Computed values

Within r2SCAN on r2SCAN+rVV10 geometries, a Pca2_1 HfO2 (001) slab in vacuum (6 cation layers) (silicon substituted for hafnium in the surface cation layer on the positive polar side, 1 per 52 Å² (1×2) cell, each cell with 2 OH⁻ added on the positive side and 2 H⁺ on the negative, polar axis along c) (remark: not checked against measurements) is found to have a dissolution energy of SiO2 (α-cristobalite) with formation of monoclinic HfO2 of 0.161 eV per Si.
Within LDA on r2SCAN+rVV10 geometries, a free-standing (101) film of 6 cation layers cut from tetragonal (P42/nmc) Hf0.5Zr0.5O2 (indexed on a 3.6 × 3.6 × 5.2 Å cell, Hf and Zr in alternate planes, bare, doped with 1 Si for Hf per 45 Å² cell, dopants in the outermost cation layer) (remark: not checked against measurements; the doped film is only metastable) is found to have a dissolution energy of SiO2 (α-cristobalite) with formation of monoclinic HfO2 of 0.629 eV per Si and a change in E_vac(dopant side) − E_vac(far side) due to doping of 0.78 eV.
Within r2SCAN on r2SCAN+rVV10 geometries, a free-standing (100) film of 6 cation layers cut from polar orthorhombic (Pca21) ZrO2 (polar axis c, 1×2 cell, bare, doped with 1 Si for Zr per 51 Å² cell, dopants in the middle layers) (remark: not checked against measurements; includes the doped film's leaving its phase) is found to have a dissolution energy of SiO2 (α-cristobalite) with formation of monoclinic ZrO2 of 0.263 eV per Si and an absolute change on doping in the vacuum-level difference between the two faces of 0.03 eV.